First-principles data

CuAuSn (space group #139) was studied in DFT-r2SCAN, where its field gradient Vzz (Cu) equals -3.44 ×10²¹ V/m², its field gradient's asymmetry (Cu) equals 0.61, its quadrupole coupling size (Cu) equals 18.3 MHz, its highest NQR line (Cu) equals 9.69 MHz, its field gradient Vzz (Sn) equals -8.43 ×10²¹ V/m² and its field gradient's asymmetry (Sn) equals 0.00.
Within r2SCAN+U shifted to the HSE06 gap, Li5Fe3Sn2O10 (space group #2) is found to have a refractive index at long wavelengths of 2.04, an electronic permittivity of 4.16, a refractive index at 589 nm of 1.86, a birefringence at long wavelengths of 0.144, a birefringence at 589 nm of 0.528 and an onset of direct absorption at 1 per μm of 1.71 eV.
Within DFT-r2SCAN, ZrTi3Sb2As2 (space group #156) is found to have an interband ε2 (0.5 eV) of 52, an interband ε2 (0.75 eV) of 40, an interband ε2 (1 eV) of 33, an interband ε2 (1.25 eV) of 25, an interband ε2 (1.5 eV) of 21 and an interband ε2 (2 eV) of 18.
Within DFT-r2SCAN, Zn7Ga5 (space group #12) is found to have a plasma frequency of 7.89 eV, a rms Fermi velocity of 11.8 ×10⁵ m/s, a resistivity times mean free path of 10.2 ×10⁻¹⁶ Ω m², a lowest plasma frequency of 6.10 eV, a highest plasma frequency of 8.70 eV and a resistivity times mean free path along best axis of 8.57 ×10⁻¹⁶ Ω m².
Within r2SCAN+SOC, AlPSe2S2 (space group #1) is found to have a valence spin splitting of 10 meV, a valence spin splitting coefficient α of 0.13 eV Å and a conduction spin splitting of 0.00 meV.
NaW2O2F9 (space group #13) was studied in r2SCAN+rVV10, where its mean Bader charge (Na) equals 0.92 e, its mean Bader charge (W) equals 3.30 e, its mean Bader charge (O) equals -0.79 e and its mean Bader charge (F) equals -0.66 e.
Within r2SCAN+U, Ba4CaCu2Cr4F28 (space group #5) is found to have a site moments (Cu) of -0.79 μB.
Within DFT-r2SCAN, GeSi7O16 (space group P3121) is found to have an electron effective mass of 0.58 m_e.
Within DFT-r2SCAN, CaMg2Pt2 (space group #127) is found to have a formation energy of -0.81 eV/atom.
K2PtCl6-type thallium hexachlorozirconate was studied in r2SCAN+rVV10, where its mean Bader basin volume (Tl) equals 30.6 Å³, its mean Bader basin volume (Zr) equals 11.4 Å³ and its mean Bader basin volume (Cl) equals 28.6 Å³.
Ba10Bi4O3 (space group #139) was studied in r2SCAN+rVV10 (remark: metallic, and in good metals electrons carry most of the heat), where its bulk over shear modulus equals 1.90, its longitudinal sound speed equals 3.20 km/s, its transverse sound speed equals 1.78 km/s, its mean sound speed equals 1.99 km/s, its Debye temperature equals 183 K and its minimum lattice thermal conductivity equals 0.36 W/(m K).
Ag3CrF6 (space group #167) was studied in r2SCAN+U, where its other spins edge below the valence band top equals 0.23 eV and its other spins edge above the conduction band bottom equals 0.05 eV.
MnTi2O5 (space group #63) was studied in r2SCAN+U, where its electron density of states mass equals 5.0 m_e, its effective density of conduction states at 300 K equals 2.8e+20 per cm³, its distance to the next conduction band of its spin equals 0.00 eV, its hole mass equals 32 m_e, its hole density of states mass equals 23 m_e and its effective density of valence states at 300 K equals 2.7e+21 per cm³.
Within DFT-r2SCAN, B2 LuZn (space group #221) is found to have an elastic constant (C11) of 113 GPa, an elastic constant (C12) of 56.4 GPa and an elastic constant (C44) of 62.0 GPa.
Within DFT-r2SCAN, Pt12Zn3Ga (space group #123) is found to have a permittivity at 633 nm (ε1) of 2.0 and a permittivity at 633 nm (ε2) of 30.
Within r2SCAN+rVV10 shifted to the HSE06 gap, Na2Mg2BiAs (space group P4mm) is found to have a calculated onset above band gap of 0.15 eV, an onset of direct absorption at 10 per μm of 2.37 eV, a direct absorption at 589 nm of 6.2 per μm and an efficiency of an ideal solar cell 0.5 μm thick by direct absorption of 23.5 %.
Within DFT-r2SCAN, V4Cr2Al3C3 (space group #15) is found to have a log moment slope with log volume of 3.48 and a hydrostatic bulk modulus of 164 GPa.
Within DFT-r2SCAN, Zr3RuZn2 (space group P4/mmm) is found to have a calculated band gap of 0.00 eV.
Within r2SCAN+U+rVV10, FeSnF6·6H2O (space group #148) is found to have an energy above hull of 1 meV/atom, a density of 2.48 g/cm³ and a formation energy with spin-orbit coupling of -1.587 eV/atom.
Hf2NbSb (space group #123) was studied in DFT-r2SCAN, where its bulk modulus equals 134 GPa.
SrRhH5 (space group #57) was studied in DFT-r2SCAN, where its bulk modulus equals 55 GPa.
Within r2SCAN+rVV10, PtSbS4 (space group C2/m) is found to have a band centre from the Fermi level (filled shells, S 3p) of -4.14 eV.
Within DFT-HSE06, CrSbF4 (space group #31) is found to have a sizes of the largest moments within atomic spheres (Cr) of 2.79 μB.
Within DFT-HSE06, C2H4N6O4 (space group #2) is found to have a calculated least direct gap of 3.88 eV and a calculated band gap with spin-orbit coupling of 3.86 eV.
CaAgGa2 (space group #63) was studied in DFT-r2SCAN, where its nearest neighbours (Ga–Ga) equals 2.57 Å, its nearest neighbours (Ag–Ga) equals 2.76 Å and its nearest neighbours (Ca–Ag) equals 3.06 Å.
Cr6NiIr5 (space group #71) was studied in DFT-r2SCAN, where its electrons per atom (filled shells, Cr 3d) equals 5.0, its band centre from the Fermi level (filled shells, Cr 3d) equals -2.04 eV, its electrons per atom (filled shells, Ni 3d) equals 8.8, its band centre from the Fermi level (filled shells, Ni 3d) equals -1.99 eV, its electrons per atom (filled shells, Ir 5d) equals 7.9 and its band centre from the Fermi level (filled shells, Ir 5d) equals -3.28 eV.
Within DFT-r2SCAN, ordered TiGe0.5Si0.5 (space group #38) is found to have a field gradient Vzz (Ge) of -4.02 ×10²¹ V/m², a field gradient's asymmetry (Ge) of 0.26, a quadrupole coupling size (Ge) of 19.0 MHz, a highest NQR line (Ge) of 3.15 MHz, a field gradient Vzz (Si) of -1.71 ×10²¹ V/m² and a field gradient's asymmetry (Si) of 0.29.
Within r2SCAN shifted to the HSE06 gap, BiGeF7 (space group #4) is found to have a refractive index at 589 nm (along b) of 1.59, a refractive index at 589 nm (at 32° from a) of 1.60 and a refractive index at 589 nm (at 42° from c) of 1.61.
Within r2SCAN+U, Cu2FeCrO4 (space group P-3m1) is found to have an electron mass (in the ab plane) of 2.0 m_e.
Within r2SCAN+rVV10, Ag4Cl5 (space group #2) is found to have an interband ε2 (3 eV) of 0.22 and an interband ε2 (5 eV) of 2.7.
Within DFT-r2SCAN, NaCaBeF5 (space group #15) is found to have an electron mass (at 2° from [101]) of 0.62 m_e and an electron mass (across that direction) of 0.63 m_e.
Within DFT-r2SCAN, La8Ag2Al (space group C2/m) is found to have an elastic constant (C11) of 56.3 GPa, an elastic constant (C12) of 20.6 GPa, an elastic constant (C13) of 32.6 GPa, an elastic constant (C22) of 52.3 GPa, an elastic constant (C23) of 29.0 GPa and an elastic constant (C33) of 48.7 GPa.